| Formula | Case | Theory | Remark | log₁₀ of the net reaction rate per surface site (s⁻¹) at 150 °C, side reactions ignored | log₁₀ of the net reaction rate per surface site (s⁻¹) at 250 °C, side reactions ignored | log₁₀ of the net reaction rate per surface site (s⁻¹) at 350 °C, side reactions ignored |
|---|---|---|---|---|---|---|
| amorphous SiO$_{2}$ with 4.1 OH/nm² | reaction Ru(tmm)(CO)3 → Ru(tmm)(CO)2* + CO (Ru(tmm)(CO)3 = tricarbonyl(trimethylenemethane)ruthenium) at a full inhibitor layer of butyltrihydroxysilane (bound by Si(nBu)(OH)3 + H* → SiC4H11O2* + H2O; 2.8 per nm²), 1.45 nm² cell, gas at 10 Pa | transition-state theory on optB88-vdW//r²SCAN+rVV10 | not checked against measurements; from a constrained structure, not a true saddle; one patch of a glass that a learned potential made; the final products' energy is unknown; the slab has a lower form; with estimated vibrations | -32.6 | -26.7 | -22.6 |